First-principles data

| Compound | Symmetry | System | Functional | Remark | Result | expt. |
|---|---|---|---|---|---|---|
| Ta₂CrC₃ | #12 | lattice fixed to that of Ta₂WC₃ | PBE | - | total magnetic moment per atom 0.35 μB/atom | - |
| Hf₃ZrO₈ | #1 | - | HSE06@PBE | - | calculated electronic band gap 5.80 eV | - |
| InGa₄As₂Sb₃ | #160 | lattice fixed to that of InGa₄P₂Sb₃ | PBEsol | doubtful | density of states N(E) averaged over approximately E_F ± 0.2 eV 0.023 states/eV per atom | - |
| CaZn₂Cu₃ | #65 | - | PW91 | - | mean atomic volume 16.2 A^3/atom | - |
| diindium pentatelluride | #87 | - | PET-OMAD-S (machine-learned potential) | - | G_Hill 15.94 GPa; VRH Young's modulus 38.68 GPa; elastic stiffness coefficient c11 42.95 GPa; elastic stiffness coefficient c12 8.10 GPa; elastic stiffness coefficient c13 12.38 GPa; elastic stiffness coefficient c33 52.98 GPa | - |
| ScCu2GaO4 | P-3m1 | on the lattice of ScCu2InO4 | r2SCAN | without LO-TO splitting | highest phonon wavenumber at q = 0 (without LO–TO splitting) 677 cm⁻¹ | - |
| ZrTiSiGe | #47 | - | PBE | - | mean atomic volume 17.3 A^3/atom | - |
| Ru₃Ir₅ | #38 | ε_biax = -1.2% in the (001) plane | PBEsol | - | ΔE vs. the undeformed cell 9.585 meV/atom; mean in-plane normal stress in the tension-positive convention -9.448 GPa | - |
| Ba₂Ta₂O₇ | #74 | ε_biax = +2.25% in the (010) plane | r2SCAN | - | calculated electronic band gap 3.41 eV | - |
| cadmium fluoride | - | 2D slab, uniaxially strained by +1.6% along a shortest lattice vector | PBE | - | mean nearest-neighbour (NN) spacing 2.264 Å; distance between the outermost atomic planes 1.979 Å; shortest F–X distance (X in the first shell) 2.264 Å; d_max from F to its first coordination shell 2.290 Å; lateral strain ε_lat (in-plane) -0.594 % | - |
| AgInBi | #44 | +1% uniaxial strain parallel to [010] | PBEsol | doubtful | ΔE vs. the undeformed cell 0.199 meV/atom | - |
| wurtzite boron nitride | - | shear strain of +2.25% between the [1-100] and [11-20] directions | PBEsol | - | mean nearest-neighbour (NN) spacing 1.550 Å; shortest N–X distance (X in the first shell) 1.550 Å; d_max from N to its first coordination shell 1.575 Å | - |
| tungstenite (tungsten disulfide) | #194 | - | r²SCAN+rVV10 | - | G_Hill 43.46 GPa; VRH Young's modulus 105.5 GPa; elastic stiffness coefficient c11 255.8 GPa; elastic stiffness coefficient c12 59.73 GPa; elastic stiffness coefficient c13 10.61 GPa | WS2 (P63/mmc): Young's modulus 302.4 GPa (monolayer) |
| Cr₈Ag₅O₁₆ | #2 | - | PBE+U | - | lattice parameter a 6.045 Å; b-axis length 6.633 Å; lattice constant c 10.34 Å | - |
| MnAuAl4 | I422 | -0.75% uniaxial strain along [001] | PBE | doubtful | ΔE vs. the undeformed cell 0.328 meV/atom | - |
| YRu3Si2 | P6/mmm | -3% biaxial strain in the (0001) plane | PET-OMAD-S (machine-learned potential) | - | mean atomic volume 15.2 A^3/atom | - |
| MgZn₂Se₃ | #44 | - | HSE06@PBE | - | calculated electronic band gap 2.85 eV | - |
| molybdenum disulfide | - | 2D slab | PET-MAD-S 1.6 (machine-learned potential) | - | average two-dimensional elastic modulus E_2D 126.7 N/m | - |
| K2AuF4 | C2/m | started as P2/c | SevenNet-0 (machine-learned potential) | - | ΔE (vs. C2/m phase) 0.00 meV/atom | - |
| SnGe2SeTe2 | Imm2 | +3.6% biaxial strain in the (001) plane | PBE | - | d_max from Ge to its first coordination shell 3.325 Å; strain along the (001) plane normal -2.325 % | - |
| CoAl2 | P-3m1 | - | PBEsol | - | total magnetic moment per atom 0.14 μB/atom | - |
| LaAgO2 | R-3m | +1% uniaxial strain along [0001] | PET-OMAD-S (machine-learned potential) | - | mean atomic volume 19.0 A^3/atom | - |
| silver(III) oxide | #43 | +1.6% uniaxial strain parallel to [001] | GLLB-SC | - | calculated electronic band gap 1.34 eV | - |
| Mo4S5Se3 | P3m1 | - | PBE+D3(BJ) | - | mean atomic volume 18.2 A^3/atom | - |